First-principles data

[HSE06 ΔSCF on r2SCAN+rVV10 geometries] α-cristobalite SiO2(101) with 4.9 Q³ silanols/nm², O atom (in Cl3GeH2HfO3; bonded to Ge and Hf) of the adsorbed product of the step Ge-O-H* + HfCl4 → Ge-O-HfCl3* + HCl (earlier: GeCl4 binds at O-H and loses Cl as HCl, then H2O replaces the grafted group's Cl with OH, releasing HCl (three times)), coverage 0.61 per nm² (remark: its lab check passed, but had no case like this; the product may have lower forms): oxygen 1s ionisation energy referred to the adsorbate-free surface's vacuum level after calibration against a single measured line = 536.98 eV, O 1s core-level shift with respect to the substrate line = -0.98 eV
[r2SCAN ΔSCF on r2SCAN+rVV10 geometries] non-crystalline Al2O3 carrying 7.2 OH per nm² of surface, surface O atom (bonded to H and 2 Al; donating an H bond to O; 2.5 Å below the adsorbate-free surface's top heavy atom) beside intact adsorbed AlMe3, coverage 0.90 per nm² (remark: its lab check passed, but had no case like this; one small patch, and a learned potential made the glass; the surface is metastable, as it has a lower form; at best metastable, as a reacted form is lower; a bond of the surface opens): oxygen 1s ionisation energy referred to the adsorbate-free surface's vacuum level after calibration against a single measured line = 537.98 eV, O 1s core-level shift with respect to the substrate line = 1.95 eV, O 1s core-level shift excluding final-state screening, relative to the same line of the substrate = 1.39 eV, relaxation contribution to the O 1s chemical shift with respect to the substrate peak = 0.56 eV